DFT results

Q: What does ωB97M-V//r2SCAN+rVV10 give for WF6/α-cristobalite SiO2(101) with 4.9 OCH3 nm⁻² (associative (non-dissociative) adsorption at 0.61 nm⁻²) (remark: not checked against measurements)?
A: The Ead (negative values indicate attraction to the surface) is -0.36 eV.

Task: estimate the optB88-vdW//rev-vdW-DF2 result for HCOOH(ad) on a Rh(211) slab preloaded with 1.7 C5H4Et groups per nm² (1.78 nm² surface supercell) (remark: the same calculation in rev-vdW-DF2 missed its lab check on clean surfaces).
Answer: adsorption energy, with more negative values meaning stronger binding -1.05 eV

Q: What does rev-vdW-DF2 give for SiH4 adsorbed on Mo(321) precovered with 3.6 N(CH3)2 per nm² (1.11 nm² cell) (remark: this method missed its lab check on clean surfaces; an adsorbed state may be short-lived; only a state on top of the layer, and a chemisorbed one may have been missed; it may split as it lands)?
A: The adsorption energy, with more negative values meaning stronger binding is -0.18 eV.

Q: What does rev-vdW-DF2 give for CH3OH adsorbed on Ru(10-15) precovered with 1.2 dmpd per nm² (1.69 nm² cell, dmpd: 2,4-dimethylpentadienyl) (remark: this method missed its lab check on clean surfaces)?
A: The adsorption energy, with more negative values meaning stronger binding is -0.95 eV.

Task: estimate the HSE06-D3//r2SCAN+rVV10 result for acetylacetone (enol) adsorbed on fluorinated α-Al2O3(0001), with 5.1 terminal F and 5.1 bridging F per nm² (associative (non-dissociative) adsorption at 0.73 nm⁻²) (remark: not checked against measurements; a bond of the surface opens).
Answer: Ead (negative values indicate attraction to the surface) -1.70 eV

Q: What does RPBE//rev-vdW-DF2 give for F* on Al-terminated Al3Ta(110) with I preadsorbed at a coverage of 2.9 nm⁻² (1.4 nm² surface supercell) (remark: the same calculation in rev-vdW-DF2 missed its lab check on clean surfaces)?
A: The adsorption energy, with more negative values meaning stronger binding is -4.93 eV and the change in adsorption energy relative to the clean surface (positive = weaker binding) is 0.19 eV.

Task: estimate the HSE06-D3//r2SCAN+rVV10 result for MoCl5 adsorbed on aminated monoclinic HfO2(001), with 3.8 bridging NH2 and 3.8 bridging OH per nm² (associative (non-dissociative) adsorption at 0.95 nm⁻²) (remark: not checked against measurements; partly dissociated, with a bond stretched by over 18%; the surface is metastable, as it has a lower form).
Answer: Ead (negative values indicate attraction to the surface) -2.19 eV

Q: What does r2SCAN+rVV10//rev-vdW-DF2 give for SiH3N(CH3)2 adsorbed on Si-terminated tetragonal MoSi2(112) precovered with 3.6 (Cp) per nm² (1.65 nm² surface supercell) (remark: the same calculation in rev-vdW-DF2 missed its lab check on clean surfaces; the search may have missed a lower arrangement of the layer)?
A: The adsorption energy, with more negative values meaning stronger binding is -0.44 eV.